formula	symmetry	case	method	remark	net magnetic moment μ [μB/atom]
F4 K1 Sm1	Pnma, No. 62	-	r2SCAN	-	0.83
Ni1 Pd2	I4/mmm, No. 139	-	r2SCAN	-	0.55
Li2NiO3	C2/m	(010) surface, 4.2 Å film	PBEsol	-	0.36
(110)-oriented Fe1 Ru1 Sc1 Zr1 surface	F-43m, No. 216	film 11.1 angstroms in thickness	PBEsol	-	0.21
(11-20)-oriented Cr1 Li1 Se2 surface	R-3m, No. 166	film 11.0 angstroms in thickness	r2SCAN+rVV10	-	0.75
(100)-oriented CrB-type MnB surface	-	film 4.4 angstroms in thickness	HSE06	-	1.72
Mo1 O2	-	(111) thin film, ≈8 Å thick, O → Se substitution at the outermost O sites	WC	-	0.20
Al4 Fe5 W1	P4/mmm, No. 123	-	r2SCAN	doubtful: it relaxed to a cell whose proportions differ from the given one's by over 8%	0.99
Co2 Ge2 Ru4 Si1	Amm2, No. 38	-	optPBE-vdW	-	0.48
(001)-oriented Co4 Ge6 Mn1 surface	I-42m, No. 121	film 4.3 angstroms in thickness	PBEsol+SOC	-	0.32
Ba2 La1 O3 Ru1 S3	Fmm2, No. 42	-	SOGGA	-	0.25
NpSe3	P21/m	sheet, 1 layer	HSE06+D3(BJ)	-	0.75